DFT results

DFT (r2SCAN) gives HfAgAuZn (F4̄3m) a plasma frequency of 4.93 eV, a rms Fermi velocity of 7.04 ×10⁵ m/s and a resistivity times mean free path of 14.6 ×10⁻¹⁶ Ω m². DFT (r2SCAN) gives SrNiGa₆ (P4/mmm) a mean Bader basin volume (Sr) of 18.6 Å³, a mean Bader basin volume (Ni) of 15.0 Å³ and a mean Bader basin volume (Ga) of 18.8 Å³. DFT (r2SCAN) predicts that Ta3V8Ir (R3m) has a permittivity at 633 nm (ε1) of 0.54 and a permittivity at 633 nm (ε2) of 36. DFT (r2SCAN) predicts that Pd₂Au₃In₂ (C2/m) has an interband ε2 (3 eV) of 9.7 and an interband ε2 (5 eV) of 5.6.